First-principles data

crystal & case & functional & remark & result \\
\hline
NHNH(a) → NHN(a) + H(a) on the Ru(10-11) facet & - & r²SCAN+rVV10//rev-vdW-DF2 & the same calculation in rev-vdW-DF2 missed its lab check & activation barrier from the adsorbed reactant 1.01 eV; energy of the transition state relative to the gas-phase reactant -2.67 eV \\
the reaction SiI3OC(CH3)(CHC(CH3)(O))* → acac* + SiI3* on Si-terminated NiSi2(111) & acac: acetylacetonate & rev-vdW-DF2 & this method missed its lab check; a lower, chelated state may have been missed; only an estimate, as no saddle converged & activation barrier from the adsorbed reactant 0.69 eV \\
OH(a) → H(a) + O(a) dissociation step on the Rh(211) facet & - & rev-vdW-DF2 & this method missed its lab check & activation barrier from the adsorbed reactant 0.94 eV \\
reaction Al(acac)(CH3)* → Al(CH3)* + acac* on Mo(321) & acac: acetylacetonate & optB88-vdW//rev-vdW-DF2 & the same calculation in rev-vdW-DF2 missed its lab check & activation barrier from the adsorbed reactant 1.25 eV \\
SiH2F* → SiH2* + F* on C49 TiSi2(021) (Si-terminated, a < c < b setting) & - & optB88-vdW//rev-vdW-DF2 & the same calculation in rev-vdW-DF2 missed its lab check & activation barrier from the adsorbed reactant 0.85 eV \\
surface reaction CH2C_ads → CH2_ads + C_ads at the Si-terminated (111) surface of CoSi2 & - & optB88-vdW//rev-vdW-DF2 & the same calculation in rev-vdW-DF2 missed its lab check; the surface itself rearranges & activation barrier from the adsorbed reactant 1.47 eV \\
dissociation of adsorbed Ta(NH3)I2 to adsorbed TaI2 and NH3 on N-terminated ε-TaN(10-11) & - & rev-vdW-DF2 & this method missed its lab check & activation barrier from the adsorbed reactant 1.17 eV \\
reaction W(CH3NCH2)(N(CH3)2)* → W(N(CH3)2)* + CH3NCH2* on Si-terminated tetragonal WSi2(112) & - & r²SCAN+rVV10//rev-vdW-DF2 & the same calculation in rev-vdW-DF2 missed its lab check; a much lower path may exist; an earlier saddle may be higher & activation barrier from the adsorbed reactant 1.34 eV \\